Simulation summary

compound	space group	case	method	remark	E_f [eV]
Cu8In3Sn	Cm	neutral V_Cu (site 4 of 4), 36-atom supercell, referenced to the pure elements	r2SCAN	-	0.84
Co3AuN	Pm-3m	neutral V_Au, 35-atom supercell, referenced to the pure elements	r2SCAN	-	1.12
ZrTiAu6	C2/m	neutral V_Au (next to 8 Au, 3 Ti and 1 Zr), 32-atom supercell, referenced to the pure elements	r2SCAN	-	1.15
Au3Ag2Bi3	P63/mcm	neutral Au-on-Ag antisite, 32-atom cell, from the pure elements	r²SCAN-L	doubtful: it includes the strain energy of another functional's geometry	0.08
In5Ga3As8	P3m1	neutral Ga_In (site 3 of 3), 32-atom supercell, referenced to the pure elements	r2SCAN	-	-0.06
Ta4Nb3W	P4/mmm	neutral W vacancy, 32-atom cell, from the pure elements	PET-OMat-S (machine-learned potential)	-	2.92
CoPdO3	R-3	neutral O_i, 40-atom supercell, referenced to the pure elements	HSE06	doubtful: it includes the strain energy of another functional's geometry	1.94
Sn2Pt2S7Te	Cm	neutral Sn_Pt, 24-atom supercell, referenced to the pure elements	MACE-MPA-0 (machine-learned potential)	-	0.08
Sc2CuAl	P4/mmm	neutral V_Al, 32-atom supercell, referenced to the pure elements	PBEsol	doubtful	2.06
Nb5W	Cmmm	neutral V_Nb (next to 8 Nb), 24-atom host supercell, W-rich regime	PBEsol	-	2.98
HfSTe	P2_1/m	neutral V_Hf, 24-atom supercell, referenced to the pure elements	PET-OMAD-S+D3(BJ) (machine-learned potential)	-	5.08
ZrNbCo4	F-43m	neutral V_Co, 24-atom supercell, referenced to the pure elements	PET-OMat-S (machine-learned potential)	-	1.95
Sn3GeSi2N8	R3m	neutral Si_N (next to 1 Ge), 28-atom supercell, referenced to the pure elements	r²SCAN+rVV10	-	7.61
Al5NP4	I-4	neutral V_P, 30-atom supercell, referenced to the pure elements	GAM	-	3.71
K3BiAs6Se12	P-3	neutral Se_As, 44-atom supercell, referenced to the pure elements	r2SCAN	-	1.44
La3MoO6	R-3	neutral Cu interstitial, 40-atom cell, from the pure elements	PBEsol	not the ground state; doubtful: two programs disagree under PBEsol	2.37